First-principles data

r2SCAN+rVV10 run on BaSrPd2As2 [P-3m1] finished: width of hyperbolic range = 0.68 eV, mean interband ε2 from 800 to 2500 nm = 10
r2SCAN run on AlCuSr2 [Amm2] finished: width of hyperbolic range = 0.18 eV, mean interband ε2 from 800 to 2500 nm = 24
r2SCAN run on Zn6Ag2Mg [Immm] finished: width of hyperbolic range = 0.00 eV, mean interband ε2 from 800 to 2500 nm = 39
r2SCAN run on ScPdIn2 [Cmcm] finished: width of hyperbolic range = 0.00 eV, mean interband ε2 from 800 to 2500 nm = 32